r²SCAN+rVV10 predicts that ordered In0.75Ga0.25P0.25Sb0.75 (Pm, #6) has a theoretical band gap of 0.00 eV.
HSE06 predicts that ordered GaP0.625Sb0.375 (Pm, #6) has a theoretical band gap of 0.56 eV.